Computed values

We ran DFT (r2SCAN) on LaIr$_2$Si$_2$ (Fmmm) and found that its average DOS within approximately ±0.4 eV of the Fermi level is 0.340 states/eV per atom.
We ran DFT (LDA) on a neutral Pt-on-Mg antisite defect (Pt$_{Mg}$) in MgPt$_3$ (I4/mmm) (32-atom cell, Mg-rich growth conditions) (remark: doubtful: it includes the strain energy of another functional's geometry) and found that its E$_f$ is 2.90 eV.
When the neutral Mg vacancy (V$_{Mg}$) (4-fold site) in Mg$_3$Si$_2$ (P4/mbm) (supercell of 40 atoms) is calculated with DFT-PBEsol, the average DOS within approximately ±0.4 eV of the Fermi level is 0.277 states/eV per atom.
We ran hybrid DFT (HSE06) on an In substitutional on Cd (In$_{Cd}$) in Mg$_2$CdZnTe$_4$ (I$\bar{4}$2m) (substituted fraction x = 1/4) and found that its calculated E$_{LUMO}$ − E$_{HOMO}$ is 0.000 eV.
When Pd substituting for Al in zinc-blende AlP (F-43m) (1 in 27) is calculated with DFT (r2SCAN), the length of lattice vector a is 5.477 angstrom, the average nearest-neighbor distance at the 4-coordinate dopant site is 2.373 angstrom and the ΔV$_{atom}$/V$_{atom}$ is -0.157 %.
We ran PET-MAD-S 1.6 (machine-learned potential) on AgBiSTe (P4/nmm) and found that its V/N is 25.9 A^3/atom.
We ran hybrid DFT (HSE06) on a Zr substitutional on Hf (Zr$_{Hf}$) (site 5 of 5) in Hf$_5$Ti$_2$C$_3$N$_4$ (R3m) (6.67% Zr-doped) and found that its average DOS within approximately ±0.4 eV of the Fermi level is 0.204 states/eV per atom.
When Ca2BiF (P21/c) is calculated with DFT (r2SCAN), the ΔE$_f$ is -2.25 eV/atom.